Computed values

Compound  Space group  Functional  Electron density of states mass [m_e]  Effective density of conduction states at 300 K [per cm³]  Distance to the next conduction band [eV]  Hole mass [m_e]  Hole density of states mass [m_e]  Effective density of valence states at 300 K [per cm³]
monoclinic C15H17N3O2  P21, monoclinic  r²SCAN+rVV10  2.5  1e+20  0.04  14  12  1.1e+21